First-principles data

Formula & System & Theory & Remark & log₁₀ of the forward rate constant k$_{f}$ (s⁻¹) at 200 °C & log₁₀ of the forward rate constant k$_{f}$ (s⁻¹) at 300 °C & log₁₀ of the forward rate constant k$_{f}$ (s⁻¹) at 400 °C \\
\hline
surface step Ru(acac)3* → Ru(acac)2* + acac* on a slab of Ru(0001) carrying 5.7 preadsorbed NH per nm² & 1.59 nm² cell, acac: acetylacetonate & harmonic transition-state theory on optB88-vdW//rev-vdW-DF2 & the same calculation in rev-vdW-DF2 missed its lab check on clean surfaces' barriers; the barrier may be far too high, as the path may not begin at the reactant's lowest pose; DFT didn't follow the whole path; may be too fast, as any rise to the separated fragments isn't counted & 4.5 & 5.8 & 6.7 \\